With PBEsol, we obtain for cubic Fe1 Rh1 Ti2 (space group Fm-3m) a net magnetic moment of 0.14 μB/atom.

Calculations on tetragonal Ge2 Mn1 Nd2 Re1 (space group P-4m2) (1/1 superlattice) with PBEsol yield a net magnetic moment of 1.67 μB/atom.

Calculations on tetragonal Br1 Ce2 Cl1 Se2 (space group P-4m2) (1/1 superlattice) with PBEsol+U yield a net magnetic moment of 0.33 μB/atom.

Calculations on monoclinic Al2 Cr1 Ga2 Ti4 W1 (space group Pm) (4/4 superlattice) with LDA (remark: doubtful: differences from other cells or methods may come from unequal k-meshes, smearings or other settings) yield a net magnetic moment of 0.24 μB/atom.

Calculations on orthorhombic Co1 Mn1 Si1 (space group Pnma) with r2SCAN yield a net magnetic moment of 1.32 μB/atom.

With OFR2, we obtain for orthorhombic Co3 Fe3 Pd2 Pt2 (space group Pmm2) (1/1 superlattice) a net magnetic moment of 1.50 μB/atom.

With PBEsol, we obtain for zircon-type yttrium chromate(V) a net magnetic moment of 0.17 μB/atom.

Calculations on LuScMn2Ru2Ge4 (space group C222) with PBEsol yield a net magnetic moment of 0.55 μB/atom.

Calculations on tetragonal Cl2 Cr1 F1 In1 (space group P4/mmm) with PBEsol yield a net magnetic moment of 0.80 μB/atom.

Calculations on cubic Ni1 Rh3 (space group Pm-3m) with r2SCAN yield a net magnetic moment of 0.72 μB/atom.

With r2SCAN, we obtain for orthorhombic B2 Mn4 Ta1 Ti1 (space group Amm2) (1/1 superlattice) a net magnetic moment of 0.50 μB/atom.

With WC, we obtain for tetragonal Fe2 Pt1 Ta1 (space group P4/mmm) a net magnetic moment of 0.66 μB/atom.

With LAK, we obtain for orthorhombic O4 Sn1 V1 (space group Cmmm) (1/1 superlattice) a net magnetic moment of 0.17 μB/atom.

Calculations on trigonal Fe1 Ni4 Pd1 (space group P-3m1) (2/2 superlattice) with LDA yield a net magnetic moment of 0.89 μB/atom.

With r2SCAN, we obtain for tetragonal Au1 Co1 Cu1 Ni2 (space group P4mm) (1/1 superlattice) a net magnetic moment of 0.58 μB/atom.

Calculations on tetragonal As2 Eu4 O1 (space group I4/mmm) with PBEsol yield a net magnetic moment of 4.00 μB/atom.